Sr2BiSbO6 (R-3), at 2 GPa by DFT-r2SCAN → low-frequency dielectric constant 28.2
Ca1 F6 Pd1 (Fm-3m, cubic), +3% (111) biaxial strain, out-of-plane dimension fixed by DFT-PBEsol → low-frequency dielectric constant 5.9
Ge1 Mg2 N4 Sn1 (I-4, tetragonal) by DFT-PBEsol → low-frequency dielectric constant 9.9
BaY2S2Se2 (Cccm), on the lattice of BaIn2S2Se2 by DFT-r2SCAN → low-frequency dielectric constant 9.6
Ba1 Mg1 Mo1 O6 Sr1 (F-43m, cubic) by DFT-r2SCAN → low-frequency dielectric constant 27.8
Bi1 La1 Li2 Se4 (P2/m, monoclinic) by DFT-PBEsol → low-frequency dielectric constant 48.5
LaAgMoWO8 (I-4) by DFT-PBEsol → low-frequency dielectric constant 13.5
H6 Ir1 Pb1 Rb1 (P3m1, trigonal) by DFT-r2SCAN → low-frequency dielectric constant 20.2
Ca2 F8 Sn1 (C2/m, monoclinic) by DFT-PBEsol → low-frequency dielectric constant 8.0
Hf1 In2 Mg1 O6 (R3, rhombohedral) by DFT-r2SCAN → low-frequency dielectric constant 13.6
Cu1 K1 Na4 O2 Se1 (P4/mmm, tetragonal), -1.5% [001] uniaxial strain by DFT-r2SCAN → low-frequency dielectric constant 7.3
Br2 Cd1 Cl2 Rb2 (I4/mmm, tetragonal) by r2SCAN+D3(BJ)-ATM → low-frequency dielectric constant 7.5